Computed values

Calculations on Sr2Pt3Sn4Ge in P-4m2 with r²SCAN yield an occupation n_4s per Ge atom of 1.6, an occupied Ge 4s band center relative to the Fermi level of -8.23 eV, an occupation n_4p per Ge atom of 2.8 and an occupied Ge 4p band center relative to the Fermi level of -3.67 eV. Calculations on K6PtF12 in R-3 with r²SCAN yield a total magnetic moment per atom of 0.11 Bohr magnetons per atom.